First-principles data

According to vdW-DF2, BCl3 adsorbate on the clean (110) surface of molybdenum (molecular adsorption, coverage 0.89 nm⁻²) (remark: at best metastable, as a reacted form is lower in r2SCAN+rVV10) has a shortest adsorbate–surface B–Mo distance of 2.41 angstrom.